| crystal | symmetry | method | reaction energy for loss of tellurium as a solid [eV atom⁻¹] |
|---|---|---|---|
| YRhTe | F-43m | r2SCAN | 1.78 |